{"compound": "BaCa₄Sr₂", "space_group": "P3m1, No. 156", "method": "r2SCAN", "electrons per atom (filled shells, Ba 5p)": 6.0, "band centre from the Fermi level (filled shells, Ba 5p) [eV]": -14.41}
{"compound": "Ca3Pd3Sn", "space_group": "Cmcm", "method": "r2SCAN", "absorption of a small sphere in water (400 to 700 nm) [μm²/μm³]": 31, "absorption of a small sphere in water (700 to 1350 nm) [μm²/μm³]": 6.0}
{"compound": "CMn₂Zn", "space_group": "R3m, No. 160", "method": "r2SCAN", "interband ε2 (3 eV)": 13, "interband ε2 (5 eV)": 11}
{"compound": "Bi₂CuS₆U", "space_group": "R3, No. 146", "method": "HSE06", "calculated band gap [eV]": 1.93}